Simulation summary

Task: estimate the transition-state theory on rev-vdW-DF2//r2SCAN+rVV10 result for the reaction Ru(dmpd)* + H2 → RuH(dmpd)* + H* (with that H on an atom that held the fragment) on amorphous HfO2 with 6.7 OH per nm², carrying the product of O-H* + Ru(dmpd)2 → O-Ru(dmpd)* + Hdmpd (1.19 nm² cell, gas at 10 Pa) (remark: not checked against measurements; one patch of a glass that a learned potential made; the precursor's own reaction is doubtful).
Answer: log10 of the rate constant of the reaction from the adsorbed state in s⁻¹ (250 °C) 4.4

Q: What does transition-state theory on optB88-vdW//r2SCAN+rVV10 give for the reaction [C2H3O2]* + RuCpEt(CO)2 → [C2H3O2]Ru(C5H5)Et(CO)* + CO (RuCpEt(CO)2 = dicarbonyl(cyclopentadienyl)(ethyl)ruthenium) at a full inhibitor layer of acetic acid (bound by AcOH + OH* → C2H3O2* + H2O; 3.4 per nm²), less one molecule per cell, on amorphous SiO2 with 4.1 OH per nm² (1.45 nm² cell, gas at 10 Pa) (remark: not checked against measurements; an unconfirmed saddle; one patch of a glass that a learned potential made; the slab has a lower form; with estimated vibrations)?
A: The log10 of the rate constant of the reaction from the adsorbed state in s⁻¹ (250 °C) is -9.2.